Calculated properties

## an N vacancy near the interface of Si3N4 on the polar faces of GaN, 3.9 Å into the GaN from interface 1, the Ga face, (0001), of GaN against Si3N4, at a site bonded to 4 Ga
HSE results
remark: one site in one model; this method missed its lab check; includes rebonding
ε_vert(0→-1) − E_VBM(GaN): 3.82 eV
E_relax after vertical transition (0 → -1): 0.72 eV
ε_vert(-1→0) − E_VBM(GaN): 2.32 eV
E_relax after vertical transition (-1 → 0): 0.78 eV
mass-weighted displacement ΔQ between charge states 0 and -1: 3.9 amu^½ Å

## an N dangling bond (backed by three Ga) near the interface of Al2O3 on GaN(0001), 1.2 Å into the GaN from interface 2, the N face, (000-1), of GaN against Al2O3
HSE results
remark: one site in one model; this method failed its lab check on Si and SiC
ε_vert(0→-1) − E_VBM(GaN): 2.11 eV
E_relax after vertical transition (0 → -1): 0.83 eV
ε_vert(-1→0) − E_VBM(GaN): 0.50 eV
E_relax after vertical transition (-1 → 0): 0.78 eV
mass-weighted displacement ΔQ between charge states 0 and -1: 2.1 amu^½ Å

## an N vacancy near the interface of pseudomorphic Al0.25Ga0.75N on GaN(0001), 4.2 Å into the GaN from interface 1, the Ga face, (0001), of GaN against Al0.25Ga0.75N, at a site bonded to 4 Ga
HSE results
remark: one site in one model; a metastable level; this method missed its lab check
ε_vert(+3→+2) − E_VBM(GaN): 1.47 eV
E_relax after vertical transition (+3 → +2): 0.95 eV
ε_vert(+2→+3) − E_VBM(GaN): -0.33 eV
E_relax after vertical transition (+2 → +3): 0.85 eV
mass-weighted displacement ΔQ between charge states +3 and +2: 4.0 amu^½ Å

## O vacancy near the SiO2/GaN interface, polar faces of GaN, SiO2/GaN interface #1 (Ga-polar, (0001)), 3.6 Å on the amorphous SiO2 side, bonded to 2 Si
HSE results
remark: one site in one model; a metastable level; a nearby site is lower; a lower state of another sort isn't counted; not converged with the cell's size; this method missed its lab check; includes rebonding
ε_vert(+1→+2) − E_VBM(GaN): 0.25 eV
E_relax after vertical transition (+1 → +2): 2.35 eV
mass-weighted displacement ΔQ between charge states +2 and +1: 12.7 amu^½ Å